h-boron nitride, pair made of silicon on the boron site and interstitial hydrogen, at the measured lattice, charge +1, spin 1/2, about Cs symmetry, nucleus: B with 3 N at 1.44 to 1.45 Å, 3.19 Å from the atom with the most spin, mean of 2 alike | HSE06 hybrid DFT (remark: this charge is never the stable one) | ¹¹B quadrupolar coupling constant C<sub>Q</sub> 3.70 MHz | electric field gradient asymmetry parameter 0.06 | Voronoi spin population of the atom 0.005 electrons | N<sub>p</sub>↑ − N<sub>p</sub>↓ in the atom's PAW sphere 0.001 electrons